First-principles data

SnZrPb$_2$O$_6$ (space group #107), (001) plane strained biaxially by +1% by PBE -> energy relative to the unstrained cell 1.855 meV/atom, mean in-plane stress, positive in tension 2.271 GPa